With r²SCAN+rVV10, we obtain for barium hexafluorophosphate (Ba(PF6)2) (space group P1, triclinic) a V/N of 13 Å3/atom.

With r²SCAN+rVV10, we obtain for RuAgSb6 (space group C2/m, monoclinic) a V/N of 27 Å3/atom.